Simulation summary

compound & system & functional & remark & result \\
\hline
Ti solutes at the symmetric Σ11 (332)[1-10] tilt boundary in fcc Al & sitting substitutionally on Al positions, solute excess counted as 2.67 solute atoms per nm² & PBEsol + Landauer transport & the same calculation in r2SCAN missed its lab check on pure metals' clean boundaries; may not be converged & specific resistance added to the clean boundary's 0.233 fΩ m²; specific resistance 0.545 fΩ m²; mean electron reflection probability 44.4 %; Landauer conductance per area 0.8148 ×10¹⁵ S/m² \\
reaction Ru(Cp)* + H* → Ru* + CpH* on Al-terminated RuAl(100) & - & rev-vdW-DF2 & the saddle is only one stage's, and another may be higher; DFT didn't follow the whole path; the saddle is mainly another motion than the bond's breaking & Ru-C distance in the transition state (breaking bond) 2.20 Å; C-H distance in the transition state (forming bond) 1.11 Å; magnitude of the transition state's imaginary frequency (rigid slab) 100 cm-1; net Bader charge on the adsorbate in the transition state -2.44 e; zero-point correction to the forward barrier 0.05 eV \\
reaction 3 MoO2Br2(g) + 12 SiH3Cl(g) → MoSi2(s) + 2 MoOBr3(g) + 6 SiCl2(g) + 4 SiO(g) + 18 H2(g) & - & RPBE//rev-vdW-DF2 & this method missed its lab check, putting depositions too far uphill & electronic reaction energy 12.52 eV; reaction free energy with each gas at 1 bar (200 °C) 2.54 eV; reaction free energy with each gas at 1 bar (300 °C) 0.67 eV; reaction free energy with each gas at 1 bar (400 °C) -1.21 eV \\
a shorted capacitor of polar (Pca21) HfO2 (001) between W(110) electrodes & 8 cation planes thick, bcc W strained to fit the film, abrupt single-domain model, polarization counted from cubic fluorite, with 1/2 H added for each outermost cation at its top interface, polarized away from the top interface & r2SCAN+rVV10 & not checked against measurements & out-of-plane polarization in the film's middle as a share of the bulk's 104 % \\
ZnGaInO4 & lattice O atom given an initial recoil energy, layered Ga/Zn-ordered structure (b < a < c), PKA bonded to 2 Ga and 2 Zn, 182-atom supercell at 0 K, recoil along [1 -0.3 -0.75], 42° from aiming at a bonded neighbour, passing 0.3 Å from the O atom 2.6 Å ahead, one trajectory after a 24.8 eV recoil & RPBE on r2SCAN geometries & not checked against measurements; may be off, as a trajectory didn't conserve energy well; may depend on the k-points and the cell's size & potential energy over the perfect crystal's (at the trajectory's highest frame) 15.66 eV \\
Ni(CH3C(CH2)CH3)(tmeda)Cl adsorbed on Al-terminated Ni2Al3(10-11) & tmeda: tetramethylethylenediamine & optB88-vdW//rev-vdW-DF2 & the same calculation in rev-vdW-DF2 missed its lab check; a pose with a barely broken bond is lower; some starts fell apart, so it may be short-lived & formation energy (against Ni(s), CH4(g), NH3(g), HCl(g) and H2(g)) 6.73 eV \\
SiH4* + Cl* → SiH3* + HCl* on the Si-terminated HfSi(210) surface (b < c < a) & - & harmonic transition-state theory on r2SCAN+rVV10//rev-vdW-DF2 & the same calculation in rev-vdW-DF2 missed its lab check on barriers; the path's real top is probably higher; only an estimate, as no saddle converged; a reactant or product has no intact minimum & log10 of the forward rate constant in s⁻¹ (200 °C, per site at unit coverages) -8.3; log10 of the forward rate constant in s⁻¹ (300 °C, per site at unit coverages) -4.4; log10 of the forward rate constant in s⁻¹ (400 °C, per site at unit coverages) -1.7 \\
Si3N4 on polar Al0.25Ga0.75N surfaces & N atom (bonded to 2 Al at 1.83 to 1.99 Å and 2 Ga at 1.90 to 1.91 Å; 4.6 Å from the defect's centre; 1.3 Å into the Al0.25Ga0.75N from the interface at the N face (000-1) of Al0.25Ga0.75N) at an N vacancy (charge +1; 5.8 Å into the Al0.25Ga0.75N from the interface at the N face (000-1) of Al0.25Ga0.75N) in a stack & HSE06 ΔSCF & atoms' shifts narrowly missed their lab check; one small model of the interface & core-level N 1s binding-energy shift (relative to the same atom without the defect) 1.23 eV \\